Computed values

At the r²SCAN+rVV10 level, the band of the wag of SiH2 bonded to two Si (mixed with the twist of SiH2 bonded to two Si; one mode per cell) at the reacting site after the step Si2H6(g) → Si2H5* + H* (at the two atoms of one dimer (bare Si and bare Si)) on otherwise H-passivated Si(001)-(2×1) surface (2.4 nm² per periodic cell) (remark: the product may have lower forms) shows a harmonic frequency ω of 700 cm^-1 and a harmonic band position after H → D exchange of 538 cm^-1.

At the r²SCAN+rVV10 level, the band of the antisymmetric N-H stretch of NH2 bonded to Hf and N (one mode per cell) at the reacting site after the step O-HfCl3* + N2H4 → O-HfCl2(NHNH2)* + HCl (earlier: HfCl4 binds at O-H and loses Cl as HCl) on (101) surface of α-cristobalite SiO2 with 4.9 Q³ silanols/nm² (1.6 nm² per periodic cell) (remark: such values missed their lab check in r2SCAN+rVV10; the product may have lower forms) shows a harmonic frequency ω of 3525 cm^-1, an anharmonic wavenumber estimated from a Morse potential of 3359 cm^-1 and a harmonic band position after H → D exchange of 2606 cm^-1.